| Formula | System | Method | Centre-to-ligand B–C distance [Å] | R_B–O [Å] | θ_min(C–B–C) [°] | Largest carbon–boron–carbon bond angle [°] | Smallest carbon–boron–oxygen angle [°] | max. bond angle C-B-O [°] |
|---|---|---|---|---|---|---|---|---|
| gaseous BMe3(OMe2) | name: (dimethyl ether)trimethylboron | ωB97X-D3(BJ) | 1.604 | 1.876 | 114 | 117 | 101 | 103 |